First-principles data

formula	space group	method	volume [Å³ per atom]
LaAu	Pm-3m	PBEsol	25.6